Simulation summary

HfSSe in P3m1, sheet, 2 layers
functional: PBEsol
electron affinity: 5.1 eV